First-principles data

Cu6Pt (R-3m), Ag on the Pt site (Ag(Pt)), 1 out of 4 | r2SCAN+SOC (remark: doubtful: it includes the strain energy of another functional's geometry) | substitution energy 0.95 eV
M-TaGdO4, F on the O site (F(O)) (4-fold site), 1 out of 16 | r2SCAN (remark: doubtful: it includes the strain energy of another functional's geometry) | substitution energy 1.52 eV
Cu2AgO4 (C2/c), N on the O site (N(O)), 1 out of 16 | LDA (remark: doubtful: it includes the strain energy of another functional's geometry) | substitution energy 2.69 eV
YSeF (P4/nmm), O on the F site (O(F)), 1 out of 16 | r2SCAN | substitution energy 1.80 eV
SnW2S4Se2 (P1), As on the S site (As(S)) (site 4 of 4), 1 out of 16 | r2SCAN+rVV10 | substitution energy 1.69 eV
Ni2SrSi2N (I4/mmm), Ca on the Sr site (Ca(Sr)), 1 out of 5 | PBEsol | substitution energy -0.05 eV
V2NbTaO6 (R3), W on the vanadium site (W(V)) (site 1 of 2), 1 out of 8 | PBEsol | substitution energy 2.21 eV
HgCd3Mg2Te6 (P-4m2), In on the Mg site (In(Mg)), 1 out of 8 | PBEsol (remark: doubtful) | substitution energy 1.58 eV
Ni4Co2FeMn (P4mm), Au on the Ni site (Au(Ni)) (next to 4 Co, 4 Fe and 4 Ni), 1 out of 16 | OFR2 (remark: doubtful: it includes the strain energy of another functional's geometry) | substitution energy 0.67 eV
InSb-IV (Cmcm), Mn on the In site (Mn(In)) (site 2 of 2), 1 out of 12 | r2SCAN (remark: doubtful: the cells may differ in a second way, such as a distortion that only some of them made, so their differences needn't come from the stated change) | substitution energy 0.34 eV
CsBrF6 (R-3m), I substituting for Br, 1 in 4 | PET-OMat-S (machine-learned potential) | substitution energy -3.35 eV
V2Nb (P63/mmc), Hf on the vanadium site (Hf(V)) (6-fold site), 1 out of 24 | PBEsol | substitution energy 1.10 eV
LaSbO4 (C2/c), Sr substituting for La, 1 in 8 | r2SCAN+rVV10 | substitution energy 4.19 eV
CuKCs4O2Se (P4/mmm), I on the Se site (I(Se)), 1 out of 4 | r2SCAN | substitution energy 0.42 eV
quadruple perovskite Cu3Ru4LaO12, F on the O site (F(O)), 1 out of 24 | r2SCAN | substitution energy -0.49 eV
Pt4Zr3Si4 (C2/m), Ga on the Si site (Ga(Si)) (next to 6 Pt and 3 Zr), 1 out of 12 | HSE06 (remark: doubtful: it includes the strain energy of another functional's geometry) | substitution energy 0.35 eV